Computed values

formula; space group; system; method; result
CaCuIn(10-10) surface; P-62m; d_slab = 12.7 Å; r2SCAN; "⟨dNN⟩ 2.817 Å; slab thickness between the outermost nuclei 11.50 Å; closest atom–atom distance 2.695 Å"
Mg6In2N; Fm-3m; -; PBEsol; wavenumber of the lowest-lying optical phonon at the Brillouin zone centre (negative if imaginary) 85.54 1/cm